Simulation summary

We ran r2SCAN with HSE06 band edges on a Nb dopant on a Ti site in PdTiO4 [I4_1md] (chemical potentials set by the host's decomposition products) (remark: further charges may be stable) and found that its formation energy with Fermi level at valence band top (charge +1) is -1.30 eV.
When Mn on Hf's site in HfSnO4 [Cmmm] (in the growth that favours it most) is calculated with r2SCAN with HSE06 band edges (remark: further charges may be stable), the formation energy with Fermi level at valence band top (charge +3) is 0.78 eV, the formation energy with Fermi level at valence band top (charge +1) is 0.75 eV, the formation energy with Fermi level at valence band top (charge 0) is 0.63 eV, the formation energy with Fermi level at valence band top (charge -1) is 3.39 eV and the formation energy with Fermi level at valence band top (charge -2) is 6.81 eV.
We ran r2SCAN with HSE06 band edges on an O monovacancy in InVO4 [Cmcm] (Wyckoff site 8f, x = 0, y = 0.25, z = 0.05, optimal growth conditions for forming this defect) and found that its formation energy with Fermi level at valence band top (charge +2) is -3.20 eV.
We ran r2SCAN with HSE06 band edges on a H interstitial in Ba2BiO4 [P1] (Δμ at the growth limit of lowest defect ΔHf) (remark: further charges may be stable) and found that its formation energy with Fermi level at valence band top (charge +1) is 0.44 eV and its formation energy with Fermi level at valence band top (charge -1) is 1.45 eV.
When a Ge self-interstitial in Sr5Ge2N6 [C2/c] (chemical potentials set by the host's decomposition products) is calculated with r2SCAN with HSE06 band edges, the formation energy with Fermi level at valence band top (charge +4) is -1.00 eV, the formation energy with Fermi level at valence band top (charge +3) is -0.08 eV and the formation energy with Fermi level at valence band top (charge +2) is 0.78 eV.
We ran r2SCAN with HSE06 band edges on a Ga self-interstitial in defect chalcopyrite ZnGa2S4 (Δμ at the growth limit of lowest defect ΔHf) and found that its formation energy with Fermi level at valence band top (charge +3) is -3.89 eV and its formation energy with Fermi level at valence band top (charge +2) is -1.45 eV.
When a Nb dopant on a Hf site in Ca2Hf7O16 [R-3] (under growth conditions most conducive to the defect, on the 3a site at (0, 0, 0)) is calculated with r2SCAN with HSE06 band edges (remark: further charges may be stable), the formation energy with Fermi level at valence band top (charge +1) is -3.52 eV, the formation energy with Fermi level at valence band top (charge 0) is 0.73 eV, the formation energy with Fermi level at valence band top (charge -1) is 5.70 eV, the formation energy with Fermi level at valence band top (charge -2) is 10.56 eV and the formation energy with Fermi level at valence band top (charge -3) is 15.46 eV.
When Ta on Mg's site in Mg2TaN3 [C2/m] (site 2d at 0 0.5 0.5, in the growth that favours it most) is calculated with r2SCAN with HSE06 band edges (remark: further charges may be stable), the formation energy with Fermi level at valence band top (charge +1) is -0.98 eV and the formation energy with Fermi level at valence band top (charge 0) is 1.15 eV.
We ran r2SCAN with HSE06 band edges on a Sn self-interstitial in orthorhombic SrSnO3 [Pnma] (Δμ at the growth limit of lowest defect ΔHf) (remark: further charges may be stable) and found that its formation energy with Fermi level at valence band top (charge +3) is -1.35 eV and its formation energy with Fermi level at valence band top (charge +2) is 0.69 eV.
We ran r2SCAN with HSE06 band edges on interstitial K in KTlO2 [R-3m] (in the growth that favours it most) and found that its formation energy with Fermi level at valence band top (charge +1) is 1.00 eV and its formation energy with Fermi level at valence band top (charge 0) is 3.05 eV.
We ran r2SCAN with HSE06 band edges on an Al dopant on a Hf site in HfZrO4 [Cmmm] (Δμ at the growth limit of lowest defect ΔHf) and found that its formation energy with Fermi level at valence band top (charge +2) is 1.42 eV, its formation energy with Fermi level at valence band top (charge 0) is 2.35 eV and its formation energy with Fermi level at valence band top (charge -1) is 3.24 eV.
We ran r2SCAN with HSE06 band edges on a N self-interstitial in InGa7N8 [Cm] (chemical potentials set by the host's decomposition products) and found that its formation energy with Fermi level at valence band top (charge +3) is 1.50 eV.
We ran r2SCAN+rVV10 with HSE06 band edges on Mn on Ca's site in SrCa3Te4 [Cmmm] (site 2b at 0.5 0 0, in the growth that favours it most) and found that its formation energy with Fermi level at valence band top (charge +2) is 0.68 eV, its formation energy with Fermi level at valence band top (charge +1) is 0.36 eV and its formation energy with Fermi level at valence band top (charge 0) is 0.42 eV.
When an As self-interstitial in Al4SbAs3 [P-43m] (Δμ at the growth limit of lowest defect ΔHf) is calculated with r2SCAN+rVV10 with HSE06 band edges (remark: further charges may be stable), the formation energy with Fermi level at valence band top (charge +3) is 2.58 eV and the formation energy with Fermi level at valence band top (charge +2) is 3.09 eV.
We ran r2SCAN with HSE06 band edges on La on Ba's site in 2H-BaNiO3 [P63/mmc] (in the growth that favours it most) (remark: further charges may be stable) and found that its formation energy with Fermi level at valence band top (charge +1) is -1.34 eV and its formation energy with Fermi level at valence band top (charge 0) is 1.06 eV.
When Mn on Cd's site in HgCd2O3 [R-3m] (in equilibrium with the phases into which the crystal would decompose) is calculated with r2SCAN with HSE06 band edges (remark: further charges may be stable), the formation energy with Fermi level at valence band top (charge +3) is -0.97 eV and the formation energy with Fermi level at valence band top (charge +2) is -1.69 eV.
When W on Mg's site in Mg3WN4 [Pmn21] (site 4b at 0.25 0.33 0.5, in the growth that favours it most) is calculated with r2SCAN with HSE06 band edges, the formation energy with Fermi level at valence band top (charge +4) is -3.52 eV, the formation energy with Fermi level at valence band top (charge +3) is -2.47 eV, the formation energy with Fermi level at valence band top (charge +2) is -0.72 eV and the formation energy with Fermi level at valence band top (charge +1) is 1.57 eV.
We ran r2SCAN with HSE06 band edges on a La dopant on a Ba site in Ba2YTaO6 [I4/m] (Δμ at the growth limit of lowest defect ΔHf) (remark: further charges may be stable) and found that its formation energy with Fermi level at valence band top (charge +1) is -3.42 eV.
We ran r2SCAN with HSE06 band edges on a Si self-interstitial in La4SiO8 [Pnma] (Δμ at the growth limit of lowest defect ΔHf) (remark: further charges may be stable) and found that its formation energy with Fermi level at valence band top (charge +1) is -0.10 eV.
When antisite Ba on the Sr sublattice in Ba2SrO3 [Immm] (Δμ at the growth limit of lowest defect ΔHf) is calculated with r2SCAN with HSE06 band edges, the formation energy with Fermi level at valence band top (charge +1) is -0.13 eV and the formation energy with Fermi level at valence band top (charge 0) is -0.06 eV.
When a F dopant on an O site in HgCdO2 [C2/m] (chemical potentials set by the host's decomposition products) is calculated with r2SCAN with HSE06 band edges (remark: further charges may be stable; The perfect crystal gains by a distortion that a defect or a carrier set off in another calculation, so it is probably unstable at 0 K, and these numbers are for the undistorted form), the formation energy with Fermi level at valence band top (charge +1) is -0.49 eV.
We ran r2SCAN with HSE06 band edges on a Gd dopant on a Cd site in Cd3BeS4 [P-43m] (Δμ at the growth limit of lowest defect ΔHf) and found that its formation energy with Fermi level at valence band top (charge +1) is -0.74 eV and its formation energy with Fermi level at valence band top (charge 0) is 1.98 eV.
When Fe on Ga's site in InGa3N4 [P-43m] (in equilibrium with the phases into which the crystal would decompose) is calculated with r2SCAN with HSE06 band edges, the formation energy with Fermi level at valence band top (charge +3) is -0.14 eV, the formation energy with Fermi level at valence band top (charge +2) is -0.29 eV and the formation energy with Fermi level at valence band top (charge +1) is -0.15 eV.
When antisite Nb on the Lu sublattice in fergusonite LuNbO4 (Δμ at the growth limit of lowest defect ΔHf) is calculated with r2SCAN with HSE06 band edges (remark: further charges may be stable), the formation energy with Fermi level at valence band top (charge +1) is -3.00 eV and the formation energy with Fermi level at valence band top (charge 0) is 1.17 eV.
We ran r2SCAN with HSE06 band edges on a Ti dopant on a Nb site in wolframite-type InNbO4 (Δμ at the growth limit of lowest defect ΔHf) (remark: further charges may be stable) and found that its formation energy with Fermi level at valence band top (charge +3) is -0.96 eV, its formation energy with Fermi level at valence band top (charge +2) is -0.10 eV, its formation energy with Fermi level at valence band top (charge +1) is 0.64 eV and its formation energy with Fermi level at valence band top (charge -1) is 2.93 eV.
We ran r2SCAN with HSE06 band edges on S on Zn's site in Zn2OS [I-42d] (in the growth that favours it most) (remark: further charges may be stable) and found that its formation energy with Fermi level at valence band top (charge +2) is 1.14 eV.
When antisite O on the C sublattice in Al4CO4 [Cmc2_1] (Δμ at the growth limit of lowest defect ΔHf) is calculated with r2SCAN with HSE06 band edges, the formation energy with Fermi level at valence band top (charge +1) is -0.10 eV.
We ran r2SCAN with HSE06 band edges on a Ta dopant on a Zr site in ZrF4 [P2_1/c] (Δμ at the growth limit of lowest defect ΔHf) (remark: further charges may be stable) and found that its formation energy with Fermi level at valence band top (charge +1) is -5.83 eV and its formation energy with Fermi level at valence band top (charge 0) is 0.54 eV.
When antisite O on the N sublattice in β-TaON [P2_1/c] (Δμ at the growth limit of lowest defect ΔHf) is calculated with r2SCAN with HSE06 band edges (remark: further charges may be stable), the formation energy with Fermi level at valence band top (charge 0) is 0.48 eV.
We ran r2SCAN with HSE06 band edges on Nd on Ba's site in Ba4Sb6O19 [I23] (in the growth that favours it most) (remark: further charges may be stable) and found that its formation energy with Fermi level at valence band top (charge +1) is -0.83 eV and its formation energy with Fermi level at valence band top (charge 0) is 1.89 eV.
When a Cu interstitial in post-aragonite BaCO3 (Δμ at the growth limit of lowest defect ΔHf) is calculated with r2SCAN with HSE06 band edges (remark: further charges may be stable), the formation energy with Fermi level at valence band top (charge +2) is -0.98 eV and the formation energy with Fermi level at valence band top (charge +1) is 0.21 eV.
We ran r2SCAN with HSE06 band edges on a Cl dopant on an O site in bixbyite In2O3 (Δμ at the growth limit of lowest defect ΔHf) (remark: further charges may be stable) and found that its formation energy with Fermi level at valence band top (charge +1) is -1.12 eV.